An interstitial Al atom in tetragonal TiBaO3 (space group No. 99) was studied in DD-RSH-CAM (remark: the perfect host is probably unstable at 0 K; a lower state may be missing; this method missed its lab check), where its trap depth E_c − E_t (+3/+2) equals 0.26 eV.
Within HSE06, self-trapped holes (a peroxide at charge +2) in amorphous In-Ga-Zn oxide (In:Ga:Zn = 5:1:3) (localized within a few Å of a VBM O site, initially with d(O–Zn) = 1.89 Å and d(O–In) = 2.07, 2.24, 2.24 Å) (remark: a learned potential made the glass; not checked against measurements, and a related check on crystals missed; a single hole may be bound too weakly; one site in one model) is found to have a trap depth E_c − E_t (+2/+1) of 0.82 eV and a trap level E_t − E_v (+2/+1) of 1.10 eV.
amorphous indium hafnium zinc oxide (In:Hf:Zn = 3:1:2 in atomic ratio) with interstitial hydrogen (averaged across sites) was studied in HSE06 (relaxed in HSE06) (remark: a learned potential made the glass; not checked against measurements; the RPA puts such levels lower in energy), where its (+1/-1) CTL below the CBM (hydridic H only at charge -1) equals -0.57 eV.
Within r2SCAN, Cl on O's site in amorphous Ga-Zn oxide (Ga:Zn = 1:1) (at an O site originally bonded to Ga at 1.84 Å, Ga at 1.89 Å, Zn at 1.91 Å) (remark: a learned potential made the glass; not checked against measurements; one site in one model; one of its charges may have a lower form; in a larger cell the conduction band may take its electrons; includes a lasting rearrangement of the glass) is found to have a trap depth E_c − E_t (+1/−1) of -0.19 eV.
O_i in amorphous Ga2O3 (where at net charge 0 the defect is a peroxide dumbbell, its two O ends bound to Ga at 1.95/1.97 Å and 1.91/2.03 Å respectively) was studied in DD-PBE0 (remark: a learned potential made the glass; not checked against measurements, and a related check on crystals missed; a single hole may be bound too weakly; one site in one model; includes a lasting rearrangement of the glass), where its trap depth E_c − E_t (−1/−2) equals 2.59 eV and its trap level E_t − E_v (−1/−2) equals 2.29 eV.
Within r2SCAN, H_i in a-Sn-Zn-O (Sn:Zn = 1:2) (independent structural model 5 with 154 atoms) (remark: a learned potential made the glass; not checked against measurements; the RPA puts such levels lower in energy) is found to have an E_CBM − ε(+1/-1) for the lowest-energy site at each q (hydride only at q = -1) of -0.88 eV and an E_c − E(+1/-1), lowest-energy site for each charge state of -0.29 eV.
V_O in amorphous In-Ga-Zn-O (In:Ga:Zn = 3:1:1 at. ratio) (independent structural model 7 with 168 atoms) was studied in DD-PBE0 (remark: a learned potential made the glass; not checked against measurements), where its E_c − E(+2/0), lowest-energy site for each charge state equals -0.19 eV.
Interstitial Ta in B-Nb2O5 (space group C2/c) was studied in DD-RSH-CAM (remark: not converged with the cell's size; a lower state may be missing; spin-orbit coupling matters here, and is left out; less sure for a partly filled d or f shell; a charge may not be stable; the guest may have taken a host atom's site; this method missed its lab check), where its trap depth E_c − E_t (+2/+1) equals 0.67 eV.
A Re-on-Si substitution in α-Si3N4 (6c site, 4-fold coordinated by nitrogen, average site–N distance 1.74 Å) was studied in DD-RSH-CAM (remark: spin-orbit coupling matters here, and is left out; less sure for a partly filled d or f shell), where its trap depth E_c − E_t (−3/−4) equals 1.05 eV.
amorphous indium gallium tin oxide (In:Ga:Sn = 4:1:1 in atomic ratio) with interstitial hydrogen (averaged across sites) was studied in HSE06 (remark: a learned potential made the glass; not checked against measurements; the RPA puts such levels lower in energy), where its (+1/-1) CTL below the CBM (hydridic H only at charge -1) equals -1.38 eV.
Within HSE06, an interstitial O2 molecule in a-InGaZnO of composition In:Ga:Zn = 2:1:2 (at a void-edge site hosting molecular O2 (S = 1) at q = 0, neither O coordinated to a metal) (remark: a learned potential made the glass; not checked against measurements, and a related check on crystals missed; one site in one model; includes a lasting rearrangement of the glass) is found to have a trap depth E_c − E_t (0/−2) of 0.70 eV and a trap depth E_c − E_t (0/−1) of 0.38 eV.
amorphous indium gallium zinc oxide (In:Ga:Zn = 1:2:1 in atomic ratio) with interstitial oxygen (at a site where it rests at charge 0 as a peroxide ion, with O bonded to Ga at 1.91 Å, Zn at 1.94 Å, and O bonded to Ga at 1.87 Å) was studied in HSE06 (remark: a learned potential made the glass; not checked against measurements, and a related check on crystals missed; a single hole may be bound too weakly; one site in one model; includes a lasting rearrangement of the glass), where its trap depth E_c − E_t (−1/−2) equals 1.50 eV and its trap level E_t − E_v (−1/−2) equals 1.27 eV.
Within HSE06, F on O's site in amorphous Ga-Zn oxide (Ga:Zn = 1:2) (at an O site originally bonded to Ga at 1.83 Å, Ga at 1.85 Å, Zn at 1.99 Å) (remark: a learned potential made the glass; not checked against measurements; one site in one model; one of its charges may have a lower form; includes a lasting rearrangement of the glass) is found to have a trap depth E_c − E_t (+1/−1) of -0.55 eV.
Within DD-PBE0, amorphous indium gallium zinc oxide (In:Ga:Zn = 2:3:1 in atomic ratio) with interstitial oxygen (site that relaxes to a peroxide ion in charge state 0, with one O bonded to Ga at 1.90 Å and In at 2.16 Å and the second O to Ga at 1.94 Å and Zn at 2.18 Å) (remark: a learned potential made the glass; not checked against measurements, and a related check on crystals missed; a single hole may be bound too weakly; one site in one model; includes a lasting rearrangement of the glass) is found to have a trap depth E_c − E_t (0/−1) of 1.30 eV, a trap depth E_c − E_t (−1/−2) of 2.31 eV, a trap level E_t − E_v (0/−1) of 2.31 eV and a trap level E_t − E_v (−1/−2) of 1.30 eV.
interstitial O in amorphous InGaZnO4 of low density (5.53 g/cm³) (at a site where it rests at charge 0 as a peroxide ion, with O bonded to Ga at 1.94 Å, In at 2.19 Å, and O bonded to Ga at 2.02 Å, In at 2.14 Å) was studied in DD-PBE0 (remark: a learned potential made the glass; not checked against measurements, and a related check on crystals missed; one site in one model), where its trap depth E_c − E_t (0/−2) equals 1.61 eV and its trap level E_t − E_v (0/−2) equals 1.90 eV.
interstitial H in amorphous In-Ti oxide (In:Ti = 5:1) (155-atom sample no. 6) was studied in HSE06 (remark: a learned potential made the glass; not checked against measurements; the RPA puts such levels lower in energy), where its E_CBM − ε(+1/-1) for the lowest-energy site at each q (hydride only at q = -1) equals -0.99 eV and its E_c − E(+1/-1), lowest-energy site for each charge state equals -0.52 eV.